[PET-OMAD-S (machine-learned potential)] Ga6As5N (space group P31m): volume = 20.3 Å³/atom
[r²SCAN] KYSTe (space group R3m): density = 3.922 g/cm³, mean distance to the nearest neighbour = 2.988 Å, lattice constant a = 4.248 Å, lattice constant c = 23.38 Å, mean distance from the K site to its 6 nearest neighbours = 3.357 Å
[vdW-DF2] CsNaIn2Si2 (space group P4mm): energy of formation = 0.06 eV/atom
[HSE06] Sc3As2S (space group P-3m1): lowest optical phonon at the zone centre (negative if imaginary) = 119.7 cm⁻¹
[rVV10] HfZr3Pt8 (space group Immm): density of states within about 0.4 eV of the Fermi level = 0.649 states/eV per atom
[HSE06] TiIrRhAl (space group I-4m2): elastic Debye temperature = 476.0 K
[rVV10+SOC] PoAl2S4 (space group I4/m): energy of formation = -0.95 eV/atom
[vdW-DF3-opt1] ZnGa2O4 (space group Imma): theoretical band gap = 1.41 eV